Q: What does r²SCAN+rVV10 give for a single Fe adatom on TiN(111), with a full layer of O in the places of the next N (remark: an idealized termination)?
A: The shortest interatomic distance to O at the equilibrium adsorption site (lowest in energy) is 1.94 angstrom, the elevation above the unadsorbed surface's outermost atom at the energetically lowest site is 1.00 angstrom, the Bader charge at the preferred adsorption site is 1.15 e and the adatom spin moment magnitude (Hirshfeld) at the preferred adsorption site is 3.25 Bohr magnetons.

Q: What does r²SCAN+rVV10 give for a single Au adatom on hydroxylated α-Al2O3(0001), with 15.3 bridging OH per nm²?
A: The shortest interatomic distance to O at the equilibrium adsorption site (lowest in energy) is 2.23 angstrom, the elevation above the unadsorbed surface's outermost atom at the energetically lowest site is 1.34 angstrom, the Bader charge at the preferred adsorption site is -0.14 e and the adatom spin moment magnitude (Hirshfeld) at the preferred adsorption site is 0.79 Bohr magnetons.